Calculated properties

formula & symmetry & case & method & remark & result \\
\hline
Co(CO)$_{3}$(NO)* → Co(CO)$_{3}$* + NO* on I-precovered, Si-terminated CoSi$_{2}$(111) (5.4 I/nm²) & - & 1.12 nm² surface supercell & RPBE//rev-vdW-DF2 & only an estimate, as no saddle converged; the reactant is unbound in this method, so this means little & activation energy from the adsorbed reactant 2.38 eV \\
amorphous In-Ga-O with In:Ga = 1:1 & - & Ga atom (bonded to 4 O at 1.84 to 1.89 Å), pristine structure from quench run 5 & LAK on r²SCAN geometries & such values missed their lab check; a learned potential made the glass & ⁷¹Ga quadrupole coupling constant (C_Q) 9.1 MHz \\
GaN with Si$_{3}$N$_{4}$ films on its polar faces & - & N atom (bonded to 4 Si at 1.86 to 1.95 Å; 3.2 Å from the defect's centre; 3.8 Å into the amorphous Si3N4 from the interface at the Ga face (0001) of GaN) at an N vacancy (charge +1; 5.3 Å into the amorphous Si3N4 from the interface at the N face (000-1) of GaN) in a stack & HSE06 ΔSCF & atoms' shifts narrowly missed their lab check; one small model of the interface; includes a wider rearrangement of the stack; atoms move off their sites; a bond of the stack has broken; includes this model's interface dipole & N 1s binding energy shift referenced to the average in the interior of defect-free GaN 1.61 eV \\
gaseous MnBr(CO)2 & - & name: bromodicarbonylmanganese & G0W0@ωB97X-D3(BJ)//ωB97X-D3(BJ) & not checked against measurements & binding energy of occupied level 1, counted from the highest, with levels of like energy grouped 7.1 eV; binding energy of occupied level 2, counted from the highest, with levels of like energy grouped 8.8 eV; binding energy of occupied level 3, counted from the highest, with levels of like energy grouped 9.6 eV; binding energy of occupied level 4, counted from the highest, with levels of like energy grouped 9.6 eV; binding energy of occupied level 5, counted from the highest, with levels of like energy grouped 9.9 eV; binding energy of occupied level 6, counted from the highest, with levels of like energy grouped 10.7 eV \\
a-InGaZnO (In:Ga:Zn = 5:1:6) & - & Zn atom (bonded to 4 O; 3.09 Å from the defect) at an O vacancy holding two H (charge +2; as one H on metal and a hydroxyl; the missing O was bonded to 2 In and 1 Ga; nearest metals Ga at 1.8 Å, In at 2.3 Å, In at 2.4 Å, Zn at 3.4 Å and Zn at 3.7 Å) & r²SCAN & such values missed their lab check; a learned potential made the glass & ⁶⁷Zn quadrupole coupling C_Q (eQV_zz/h) 26.9 MHz; η$_{Q}$ 0.72 \\
hydroxylated β-Ga2O3(010), with 5.8 terminal OH and 5.8 bridging OH per nm² & - & C atom (in C2H5O; bonded to 2 H, O and C) of the adsorbed product of the step OH* + EtOH → OEt* + H2O, coverage 0.73 per nm² & r²SCAN+rVV10 & the product may have lower forms & bond length d(C-H) 1.10 Å; bond length d(C-O) 1.42 Å; carbon–carbon bond length 1.52 Å; height h above the top non-H atom of the adsorbate-free slab 0.7 Å \\
clean Co(0001) & - & reaction O2 → O* + O* (dissociative adsorption), surface cell area 0.84 nm² & RPBE//r²SCAN+rVV10 & not checked against measurements & E$_{ads}$ of the unreacted molecule (negative = bound) -1.14 eV; energy of the product relative to the separated reactants -4.12 eV \\
rhombohedral LaAlO3 & R-3c & N on O's site next to a vacancy of Al, charge +2, C1 symmetry, local vibrational mode: the 2nd highest of 3 found about its light atoms, an asymmetric O-N-O stretch & r²SCAN & - & fraction of the mode's kinetic energy localized on the defect's N atom 0.62; fractional contribution to the kinetic energy of the mode from one oxygen atom located 1.27 Å from the defect nitrogen 0.26; fractional contribution to the kinetic energy of the mode from one oxygen atom located 1.26 Å from the defect nitrogen 0.11; angle of the mode eigenvector to the crystallographic c axis at the defect's nitrogen atom 32 degrees \\
fluorinated monoclinic HfO2(001), with 7.6 bridging F per nm² & - & Zr atom (bonded to 4 Cl, and to O and F of the surface) of intact adsorbed ZrCl4, coverage 0.95 per nm² & r²SCAN+rVV10 & one of several forms of this termination; the surface is metastable, as it has a lower form & length of the shortest zirconium–chlorine bond 2.32 Å; distance from Zr to its farthest bonded Cl neighbor 2.53 Å; length of the Zr-O bond to the substrate 2.08 Å; length of the Zr-F bond to the substrate 2.51 Å; height h above the top non-H atom of the adsorbate-free slab 1.8 Å \\
MoO$_{2}$Cl$_{2}$* on Si-terminated Mo$_{3}$Si(110) precovered by N(CH$_{3}$)$_{2}$* at 3.7 nm⁻² & - & 1.35 nm² surface supercell & rev-vdW-DF2 & this method missed its lab check on clean surfaces; the layer rearranges into a higher form than its reference, and a lower one may exist; the search may have missed a lower arrangement of the layer & adsorption energy ΔE$_{ads}$ (exothermic negative) -2.53 eV \\
substitutional antimony on an ruthenium site in a-Ru$_{80}$P$_{20}$ & - & mean across local environments, one per site & r²SCAN & this method missed its lab check; a learned potential made the glass; some hops end in hardly any well; sites were chosen for an easy hop of the host's atom & vacancy-hop activation energy relative to Ru self-diffusion (migration barrier difference minus binding energy) -0.95 eV \\
(101) surface of α-cristobalite SiO$_{2}$ with 4.9 Q³ silanols/nm² & - & band of the bend of OH bonded to Hf and Si (mixed with the Si-O stretch of O bonded to Hf and Si; 2 modes per cell) at the reacting site after the step O-HfI3* + NH3 → O-HfI2(NH2)* + HI (earlier: HfI4 binds at O-H and loses I as HI), 1.6 nm² supercell & rev-vdW-DF2 & not checked against measurements; the product may have lower forms & absolute IR intensity A per cell (E-field perpendicular to the surface) 540 km/mol \\